{"formula": "GaAs", "case": "Va_Ga, charge 0, spin 3/2, about C3v symmetry, nucleus: Ga with 4 As at 2.45 to 2.47 Å, 4.63 Å from the atom with the most spin, mean of 6 alike", "xc": "PBEsol on HSE06 geometries", "remark": "not a gapped ground state in this method; the isotropic part lacks core polarization", "isotropic ⁶⁹Ga hyperfine coupling a [MHz]": -1.42, "axial ⁶⁹Ga hyperfine coupling b (A∥ = a + 2b) [MHz]": 2.13}
{"formula": "N occupying the oxygen site in underdense a-InGaZnO4 (ρ = 5.53 g cm⁻³)", "xc": "HISS", "remark": "a learned potential made the glass; not checked against measurements, and a related check on crystals missed; a single hole may be bound too weakly", "standard deviation over sites of the effective correlation energy U [eV]": 0.88}